amorphous In-Ga-Zn-O (In:Ga:Zn = 2:1:1), Zn atom (bonded to 4 O; 3.15 Å from the defect) at an O vacancy (charge 0; the missing O was bonded to 4 In; nearest metals In at 1.9 Å, In at 2.2 Å, In at 2.6 Å, In at 2.7 Å and Zn at 3.2 Å) by r²SCAN (remark: such values missed their lab check; a learned potential made the glass; the sign means little, as η is near 1) -> nuclear quadrupole coupling constant C_Q of ⁶⁷Zn 27.2 MHz, asymmetry ηQ of the quadrupole coupling tensor 0.93
wurtzite GaN [P63mc], Li on Ga's site next to a vacancy of N, net spin 1 μB at charge 0 and 0 μB at charge -1, in a metastable form at charge -1 by DD-r2SCAN (remark: one charge is never the lowest (negative U); such values missed their lab check) -> vertical emission energy for radiative electron capture at charge state 0 1.15 eV, vertical photoionization energy for electron emission from charge state -1 3.11 eV, classical (Franck-Condon) emission energy for radiative hole capture at charge -1 0.58 eV, vertical absorption energy for exciting a valence band electron to the defect at charge 0 2.55 eV
InGaZnO4 [P2/m], Li on Zn's site next to Si on Ga's site, Ga and Zn ordered in rows, charge 0, atom: O with 1 Si at 1.64 Å, 1 Ga at 1.95 Å and 1 Li at 2.19 Å, 1.6 Å from the defect by r²SCAN -> net Bader charge on O in the ground state -1.52 e, change in O Bader charge relative to the perfect crystal -0.22 e
amorphous SiO2 with 4.1 F per nm², top Si atom (originally bonded to 3 O and 1 F) carrying 1 HCOO (the surface has 1 F fewer), 1.45 nm² cell by r2SCAN+rVV10 (remark: a state may be metastable; one patch of a glass that a learned potential made) -> Bader charge on Si 3.36 e, total ligand charge from Bader analysis -0.83 e, Δz(Si), outward positive -0.01 Å, smallest bond length linking the silicon atom to the surface 1.61 Å, remaining surface coordination of the Si atom, ligands excluded 3